Computed values

DFT (r2SCAN) gives a lithium-on-gallium substitution in CaZn3Ga [I4mm] (1 of 5 replaced) a DOS within ~0.4 eV of E_F of 0.406 states/eV per atom.

rVV10 predicts that Hf3V2Se9Te [P3m1] has an a-axis length of 3.708 Å and a c of 30.82 Å.